First-principles data

Within r²SCAN+rVV10, Eu2HgTl (space group #225) is found to have a bulk modulus of 43 GPa.
LiCePd2As2 (space group #164) was studied in r2SCAN, where its bulk modulus equals 93 GPa.
Within r2SCAN, K2PtAs2 (space group #63) is found to have a bulk modulus of 23 GPa.
Hf5ZrN6 (space group #193) was studied in r2SCAN, where its bulk modulus equals 273 GPa.
Within r²SCAN+rVV10, CaSb2F8 (space group #12) is found to have a bulk modulus of 33 GPa.
CaRhBi2 (space group #129) was studied in LDA, where its bulk modulus equals 59 GPa.
Hg2WO4 (space group C2/c) was studied in r2SCAN, where its bulk modulus equals 65 GPa.
LiAcN (space group P4/nmm) was studied in r2SCAN, where its bulk modulus equals 49 GPa.